Computed values

The recoil ejection of GeH from the surface of SH + H on Ge(100)-(2×1), one each per dimer, SH same-side along the row (7.901 eV center-of-mass recoil of GeH along the outward normal, with its Ge atom 2.34 Å below the highest atom and 3 Ge-Ge bonds to the substrate, cell area 1.28 nm², T = 0 K, one trajectory) was studied in r²SCAN molecular dynamics, where its force pulling the GeH back (at 13.06 fs) equals 3.22 eV/Å, its force pulling the GeH back (at 23.64 fs) equals 4.00 eV/Å, its force pulling the GeH back (at 39.04 fs) equals 2.56 eV/Å, its force pulling the GeH back (at 56.64 fs) equals 1.05 eV/Å, its force pulling the GeH back (at 77.33 fs) equals 1.05 eV/Å and its force pulling the GeH back (at 99.96 fs) equals 0.88 eV/Å.